At the optB88-vdW//rev-vdW-DF2 level, the reaction MoH2Cp2* → MoH2(Cp)* + (Cp)* on Mo(111) (remark: the same calculation in rev-vdW-DF2 missed its lab check; an adsorbate's ring lies on the surface, and has nearly left its metal; the barrier may be far too high, as the path may not begin at the reactant's lowest pose; it probably has a faster way to split; no saddle, as the path falls straight to the products) shows an energy of the highest point on the proposed path relative to the adsorbed reactant of 1.27 eV.